| Crystal | Space group | Method | zz component of the Li electric-field-gradient tensor in its principal axis system [×10²¹ V/m²] | EFG asymmetry parameter η at the Li site | Magnitude of e²qQ/h at the Li site [MHz] | Maximum lithium nuclear quadrupole resonance (NQR) frequency [MHz] | zz component of the Mg electric-field-gradient tensor in its principal axis system [×10²¹ V/m²] | EFG asymmetry parameter η at the Mg site |
|---|---|---|---|---|---|---|---|---|
| Li2MgPt2O6 | C2/m | r2SCAN | 0.114 | 0.61 | 0.110 | 0.059 | -1.74 | 0.67 |